{"formula": "wurtzite ZnO doped with Mg (25% of all cation sites), with the dopants restricted to alternating c-planes", "case": "fully relaxed Zn36Mg12O48 supercell", "xc": "LDA", "remark": "not checked against measurements", "kt^2 [%]": 10.7}